Computed values

Crystal  Case  Theory  Remark  Result
H/Si(111) (1 ML, one H on each top Si)  S atom (in ClOS; bonded to O and Cl) of reacted SOCl2 (split into ClOS (on Si) and Cl (on Si)), at a coverage of 0.87/nm²  r2SCAN ΔSCF on r2SCAN+rVV10 geometries  its lab check passed, but had no case like this; other products may be lower; less sure, as electrons probably drifted into a level that the hole pulls down  S 2p3/2 binding energy (referenced to the vacuum level of the adsorbate-free surface, calibrated to one measured line) 169.37 eV
clean (10-10) surface of GaN  S atom (bonded to H and C, and to Ga of the surface) of intact adsorbed EtSH, at a coverage of 1.01/nm²  HSE06 ΔSCF on r2SCAN+rVV10 geometries  its lab check passed, but had no case like this; at best metastable, as a reacted form is lower  S 2p3/2 binding energy (referenced to the vacuum level of the adsorbate-free surface, calibrated to one measured line) 169.46 eV
bare α-Al2O3(1-102)  S atom (in SH; bonded to H, and to Al of the surface; accepting an H bond from O) of reacted H2S (split into SH (on Al) and H (on O)), coverage 0.82 per nm²  PBEsol ΔSCF on r2SCAN+rVV10 geometries  its lab check passed, but had no case like this; other products may be lower  S 2p3/2 binding energy (referenced to the vacuum level of the adsorbate-free surface, calibrated to one measured line) 167.12 eV
distorted form of the adsorbate-free c-TaN(100) surface  S atom (bonded to 2 C, and to Ta of the surface) of intact adsorbed thiophene, at a coverage of 0.65/nm²  PBEsol ΔSCF on r2SCAN+rVV10 geometries  its lab check passed, but had no case like this; the thin slab distorts; the surface is metastable, as it has a lower form; the slab is probably too thin, so it may be 0.4 eV off  binding energy of the S 2p3/2 photoemission line (zero at the Fermi level, calibrated using one measured line) 163.42 eV
uncovered (111) face of palladium  S atom (bonded to H and C, and to 2 Pd of the surface) of intact adsorbed EtSH, at a coverage of 0.95/nm²  PBEsol ΔSCF on r2SCAN+rVV10 geometries  its lab check passed, but had no case like this  binding energy of the S 2p3/2 photoemission line (zero at the Fermi level, calibrated using one measured line) 163.64 eV
hydroxyl-covered hexagonal La2O3(0001) bearing 10.0 OH groups per square nanometer  S atom (in SH; bonded to H, and to La of the surface; accepting 5 H bonds from O) of reacted H2S (split into SH (on La) and H (on O)), at a coverage of 0.83/nm²  HSE06 ΔSCF on r2SCAN+rVV10 geometries  its lab check passed, but had no case like this; one of several forms of this termination; the surface is metastable, as it has a lower form; other products may be lower; a little less sure, as it converged slowly  S 2p3/2 binding energy (referenced to the vacuum level of the adsorbate-free surface, calibrated to one measured line) 164.75 eV
amorphous HfO2 surface with F at an areal density of 6.7 atoms/nm²  S atom (bonded to 2 H, and to Hf of the surface) of intact adsorbed H2S, at a coverage of 0.84/nm²  PBEsol ΔSCF on r2SCAN+rVV10 geometries  its lab check passed, but had no case like this; one small patch, and a learned potential made the glass; the surface is metastable, as it has a lower form  S 2p3/2 binding energy (referenced to the vacuum level of the adsorbate-free surface, calibrated to one measured line) 170.36 eV